At the HSE06 on r2SCAN+rVV10 geometries level, ZrSSe on SnS₂ with the S plane at the interface (S-Zr-Se upward), AbC BcA stacking (stacking sequence read from the bottom up, capital letters denote anions, lattice-matched by strain) (remark: not checked against measurements) shows a computed energy gap of 1.20 eV.
According to HSE06 on r2SCAN+rVV10 geometries, ZrO₂, tetragonal, S.G. P42/nmc, cation sites 6.25% La and 6.25% V (fully relaxed Zr₂₈La₂V₂O₆₄ supercell, one special quasi-random structure) (remark: not checked against measurements) has a computed energy gap (counting any defect levels) of 3.99 eV.
According to HSE06 on r2SCAN+rVV10 geometries, GaN with dual cation substitution by Sr (4.17%) and Ge (4.17%) in the layered-hexagonal (h-BN-type) phase, layers held planar (fully relaxed Ga₄₄Sr₂Ge₂N₄₈ supercell, one special quasi-random structure) (remark: this method missed its lab check) has a computed energy gap (counting any defect levels) of 2.46 eV.
According to HSE06 on r2SCAN+rVV10 geometries, antipolar orthorhombic (Pbca) Hf0.5Zr0.5O2 with Ba on 3.12% of the cation sites and compensating vacancies on 1.56% of the O sites (clamped to the polar phase's (111) plane at +3% biaxial strain, in its own lowest orientation, one quasi-random Zr16Hf15BaO63 cell) (remark: not checked against measurements) has a computed energy gap (counting any defect levels) of 5.35 eV.
At the HSE06 on r2SCAN+rVV10 geometries level, polar orthorhombic (Pca21) Hf0.75Zr0.25O2 with Si on 3.12% of the cation sites (stress-free, one quasi-random Hf23Zr8SiO64 cell, uniform polarization reversal with the polar and spacer layers swapping roles) (remark: another path to the same state is lower) shows a computed energy gap (at the transition state) of 6.24 eV.
At the HSE06 on r2SCAN+rVV10 geometries level, ZnO in the flat-layer P6_3/mmc-type hexagonal structure (planarity imposed), 4.17% of cation sites occupied by Mn (fully relaxed Zn₄₆Mn₂O₄₈ supercell, one special quasi-random structure) (remark: this method missed its lab check; a structure has almost no gap, so the k-mesh may be too coarse) shows a computed energy gap (counting any defect levels) of 1.53 eV.
According to r2SCAN+rVV10, holmium-doped Hf₀.₅Zr₀.₅O₂, monoclinic P21/c polymorph, 12.5% cation-site substitution, 3.12% of O sites vacant as compensation (fully relaxed Hf₁₄Zr₁₄Ho₄O₆₂ supercell, one special quasi-random structure) (remark: not checked against measurements; 4f levels left out) has a computed energy gap (counting any defect levels) of 4.06 eV.
At the HSE06 on r2SCAN+rVV10 geometries level, Hf₀.₅Zr₀.₅O₂:Tb (Pca2₁, 12.5% cation-site substitution, 3.12% of O sites vacant for charge balance) (zero stress, single Hf₁₄Zr₁₄Tb₄O₆₂ SQS, homogeneous polarization switching via Pbcm, O ions crossing the cation planes) (remark: 4f levels left out) shows a computed energy gap (at the transition state) of 4.79 eV.
According to HSE06 hybrid DFT, polar orthorhombic ZrO₂ (space group Pca2_1) with 6.25% of the cations replaced by Zn and 6.25% by W (fully relaxed Zr₂₈Zn₂W₂O₆₄ supercell, one special quasi-random structure) (remark: not checked against measurements) has a computed energy gap (counting any defect levels) of 4.19 eV.
According to DFT-LDA, TiO₂ in the rutile structure with Ti partially replaced by La and P (1 and 1, respectively, in 16 formula units) (lowest-energy config. found, stress σ = 0, s.g. P1) (remark: not checked against measurements; the rutile cell is partly reconstructed; the rutile cell can't hold a distortion that may lower it) has a computed energy gap of 2.10 eV.
According to HSE06 on r2SCAN+rVV10 geometries, a bilayer of GaSe-type Ga2SSe (S-Ga-Ga-Se from the bottom) on ZrS2 in AbC BccB stacking (stacking sequence read from the bottom up, capital letters denote anions, lattice-matched by strain) (remark: not checked against measurements) has a computed energy gap of 1.46 eV.
At the HSE06 on r2SCAN+rVV10 geometries level, wurtzite AlN co-doped with Be (8.33% of cation sites) and Ge (8.33% of cation sites) (no applied stress, one quasirandom Al₄₀Be₄Ge₄N₄₈ supercell, lowest-energy route found for polarity inversion of 48 f.u., path unconstrained) shows a computed energy gap (at the transition state) of 4.31 eV.
According to r2SCAN+rVV10, Sn:HfO₂ in the non-polar Pbcn phase, 6.25% Sn on cation sites (Hf₃₀Sn₂O₆₄ SQS supercell, one configuration, matched to the polar phase's (001) plane at +2% biaxial strain, own lowest-energy orientation) (remark: not checked against measurements) has a computed energy gap (counting any defect levels) of 4.40 eV.
According to HSE06 on r2SCAN+rVV10 geometries, cadmium-doped wurtzite ZnO (8.33% of cation sites) ((0001) film, in-plane biaxial strain -2%, a single quasi-random Zn₄₄Cd₄O₄₈ configuration) (remark: this method missed its lab check) has a computed energy gap (counting any defect levels) of 2.32 eV.
At the HSE06 on r2SCAN+rVV10 geometries level, wurtzite ZnO:Ce with 2.08% cation-site substitution and 2.08% of cation sites vacant for charge compensation (fully relaxed Zn₄₆CeO₄₈ supercell, one special quasi-random structure) (remark: this method missed its lab check) shows a computed energy gap (counting any defect levels) of 2.56 eV.
At the HSE06 on r2SCAN+rVV10 geometries level, BeO in the flat-layer P6_3/mmc-type hexagonal structure (planarity imposed), 50% of cation sites occupied by Mg (fully relaxed Be₂₄Mg₂₄O₄₈ supercell, one special quasi-random structure) (remark: this method missed its lab check) shows a computed energy gap (counting any defect levels) of 5.32 eV.
According to HSE06 on r2SCAN+rVV10 geometries, HfO₂:La (Pca2₁, 6.25% cation-site substitution, 1.56% of O sites vacant for charge balance) ((111) film with ε_xx = ε_yy = -2% in the film plane, one Hf₃₀La₂O₆₃ SQS supercell, homogeneous reversal, former spacer layers carrying the polarization afterwards and former polar layers acting as spacers) has a computed energy gap (at the transition state) of 5.28 eV.
At the DFT-LDA level, perovskite-phase BaTiO₃ with Sr occupying 4 of the Ba sites and Hf occupying 4 of the Ti sites in 8 formula units (single SQS, zero stress, space group P1) (remark: not checked against measurements) shows a computed energy gap of 2.60 eV.
According to HSE06 on r2SCAN+rVV10 geometries, wurtzite GaN with Be on 8.33% of the cation sites and Hf on 8.33% of the cation sites (stress-free, one quasi-random Ga40Be4Hf4N48 cell) (remark: this method missed its lab check) has a computed energy gap (counting any defect levels) of 3.22 eV.
According to DFT-LDA, tetragonal (P42/nmc) ZrO₂:Gd with Gd at a cation-site fraction of 12.5% and compensating V_O at an O-site fraction of 3.12% (Zr₂₈Gd₄O₆₂ SQS supercell, one configuration, matched to the polar phase's (111) plane at +2% biaxial strain, own lowest-energy orientation) (remark: not checked against measurements; the tetragonal cell is distorted, and is tetragonal only on average; 4f levels left out) has a computed energy gap (counting any defect levels) of 3.86 eV.
According to HSE06 on r2SCAN+rVV10 geometries, wurtzite GaN co-doped with Be (4.17% of cation sites) and Ge (4.17% of cation sites) (unstressed, one Ga₄₄Be₂Ge₂N₄₈ SQS, uniform polarity inversion across the flat-layer hexagonal state) has a computed energy gap (at the transition state) of 2.72 eV.
According to HSE06 on r2SCAN+rVV10 geometries, polar orthorhombic HfO₂ doped with 3.12% Sr (cation-site basis) with both compensating (1.56%) and uncompensated (1.56%) vacancies on the O sites (stress-free cell, one SQS of composition Hf₃₁SrO₆₂, uniform +P to -P reversal, polar ↔ spacer layers) (remark: another path to the same state is lower) has a computed energy gap (at the transition state) of 2.42 eV.
According to HSE06 on r2SCAN+rVV10 geometries, centrosymmetric orthorhombic (Pbcn) HfO₂ with Cr dopants on 12.5% of the metal sites and dopant-compensating vacancies on 3.12% of the O sites (fully relaxed Hf₂₈Cr₄O₆₂ supercell, one special quasi-random structure) (remark: not checked against measurements) has a computed energy gap (counting any defect levels) of 3.64 eV.
At the HSE06 on r2SCAN+rVV10 geometries level, layered hexagonal (held flat) AlN with Ga on 16.7% of the cation sites and La on 16.7% of the cation sites (stress-free, one quasi-random Al32Ga8La8N48 cell) (remark: this method missed its lab check) shows a computed energy gap (counting any defect levels) of 2.67 eV.